Calculated properties

With DFT-HSE06, we obtain for a Si atom (bonded to 3 O at 1.61 to 1.64 Å and 1 Si at 2.31 Å; 1.5 Å from the defect's centre; 2.1 Å into the amorphous SiO2 from the interface) at an O vacancy (charge 0; 2.5 Å into the amorphous SiO2 from the interface) in a stack of SiO₂ on (110) silicon (remark: one small model of the interface) a q_Si (IAO, ground state) of 1.38 e.